| crystal | symmetry | functional | calculated band gap [eV] |
|---|---|---|---|
| HgCdAsBr₂ | P2₁/c, monoclinic | r2SCAN+rVV10 | 1.63 |